First-principles data

[GGA-PBEsol] AgTi4 (I4/mmm), +1.5% shear strain between [100] and [001]: mean density of states in a window of roughly ±0.2 eV centred on E_F = 1.263 states/eV per atom, ΔE vs. the undeformed cell = 0.793 meV atom⁻¹, τ = 1.037 GPa
[r²SCAN] NiAs-type chromium monosulfide (P63/mmc), on the lattice of NbS: mean density of states in a window of roughly ±0.2 eV centred on E_F = 0.492 states/eV per atom, ⟨v_F⟩ = 3.161 10⁵ m/s, spin polarisation near the Fermi level = 40.03 %, max. atomic spin moment m_s = 3.631 μB; vs experiment: unstrained CrS (monoclinic, C2/c): ordered moment = 3.4 μB (for Cr, neutron diffraction)
[WC] Ba3Mg2 (P-3m1): mean density of states in a window of roughly ±0.2 eV centred on E_F = 0.944 states/eV per atom
[r²SCAN] NiAg3In2 (P2/m): mean density of states in a window of roughly ±0.2 eV centred on E_F = 0.333 states/eV per atom, direction-averaged Drude plasma frequency = 6.605 eV, ρ_0λ averaged over transport directions = 10.80 10⁻¹⁶ Ω m²
[DFT-LDA] Co2AlSi2 (P-3m1), +3% biaxial strain in the (0001) plane, other dimensions held: mean density of states in a window of roughly ±0.2 eV centred on E_F = 0.326 states/eV per atom, ΔE vs. the undeformed cell = 27.54 meV atom⁻¹, mean in-plane stress σ_∥ (positive = tensile) = 11.59 GPa
[HSE] B2 TiRu, -1.5% uniaxial strain along [111]: mean density of states in a window of roughly ±0.2 eV centred on E_F = 0.162 states/eV per atom, ⟨v_F⟩ = 8.297 10⁵ m/s, ΔE vs. the undeformed cell = 2.965 meV atom⁻¹, applied uniaxial stress (σ > 0 for tension) = -4.598 GPa
[HSE03] K6Zn3O (C2/m): mean density of states in a window of roughly ±0.2 eV centred on E_F = 0.399 states/eV per atom
[DFT-LDA] Sc4B2SbTe (P-6m2): mean density of states in a window of roughly ±0.2 eV centred on E_F = 0.789 states/eV per atom
[r²SCAN] Ti4Cr (I4/m), -1.5% biaxial strain in the (001) plane: mean density of states in a window of roughly ±0.2 eV centred on E_F = 1.323 states/eV per atom, ΔE vs. the undeformed cell = 4.852 meV atom⁻¹, mean in-plane stress σ_∥ (positive = tensile) = -3.193 GPa
[r²SCAN+SOC] Zr3N2 (R-3m), at 4.5 GPa (remark: doubtful: the average over energy may be far from the value at the Fermi level itself, and can even change the other way): mean density of states in a window of roughly ±0.2 eV centred on E_F = 0.423 states/eV per atom
[WC] MgZr2Rh (P4mm), +1% uniaxial strain along [110]: mean density of states in a window of roughly ±0.2 eV centred on E_F = 0.520 states/eV per atom, ⟨v_F⟩ = 3.887 10⁵ m/s
[HSE12s] Sr2Zn2Al (Immm): mean density of states in a window of roughly ±0.2 eV centred on E_F = 0.551 states/eV per atom
[TASK] BaAuSn (P63/mmc), -0.75% biaxial strain in the (11-20) plane: mean density of states in a window of roughly ±0.2 eV centred on E_F = 0.933 states/eV per atom
[GGA-PBEsol] In2GaAs2Sb (P3m1), +0.8% uniaxial strain along [0001]: mean density of states in a window of roughly ±0.2 eV centred on E_F = 0.071 states/eV per atom, ΔE vs. the undeformed cell = 0.510 meV atom⁻¹, applied uniaxial stress (σ > 0 for tension) = 0.713 GPa
[HSE] A15 V3Ge (Pm-3n): mean density of states in a window of roughly ±0.2 eV centred on E_F = 0.997 states/eV per atom
[HSE] Ga3P2Bi (P3m1), on the lattice of Ga3P2Sb: mean density of states in a window of roughly ±0.2 eV centred on E_F = 0.031 states/eV per atom